| formula | space group | case | functional | remark | result |
|---|---|---|---|---|---|
| α-Al2O3 | R-3c | Pt on Al's site, in its lowest form at each charge | DD-r2SCAN | the supercell may bias an open shell's anisotropy; not checked against measurements | lowest eigenvalue of the elastic dipole tensor in charge state -1, with the Fermi level at the VBM (positive for lattice expansion) 14.2 eV; intermediate principal value of the elastic dipole tensor (positive = expansive) for charge state -1, Fermi level at the VBM 25.5 eV; maximum principal elastic dipole, charge -1, EF − E_VBM = 0 (positive for expansion) 25.5 eV |
| monoclinic hafnium(IV) oxide | P21/c | defect pair of C substituting for O and Sn substituting for Hf, in its lowest form at each charge | HSE | not checked against measurements | lowest eigenvalue of the elastic dipole tensor in charge state +4, with the Fermi level at the VBM (positive for lattice expansion) 5.7 eV; intermediate principal value of the elastic dipole tensor (positive = expansive) for charge state +4, Fermi level at the VBM 25.8 eV; maximum principal elastic dipole, charge +4, EF − E_VBM = 0 (positive for expansion) 28.1 eV |
| wurtzite gallium mononitride | P63mc | defect pair of Be substituting for Ga and Fe substituting for Ga, in its lowest form at each charge | r²SCAN | not checked against measurements | lowest eigenvalue of the elastic dipole tensor in charge state -1, with the Fermi level at the VBM (positive for lattice expansion) -8.6 eV; intermediate principal value of the elastic dipole tensor (positive = expansive) for charge state -1, Fermi level at the VBM -8.4 eV; maximum principal elastic dipole, charge -1, EF − E_VBM = 0 (positive for expansion) -5.8 eV |
| wurtzite aluminium nitride | P63mc | defect pair of C substituting for N and C substituting for N, in its lowest form at each charge | DD-r2SCAN | not checked against measurements | lowest eigenvalue of the elastic dipole tensor in charge state -1, with the Fermi level at the VBM (positive for lattice expansion) -0.2 eV; intermediate principal value of the elastic dipole tensor (positive = expansive) for charge state -1, Fermi level at the VBM 17.2 eV; maximum principal elastic dipole, charge -1, EF − E_VBM = 0 (positive for expansion) 17.2 eV |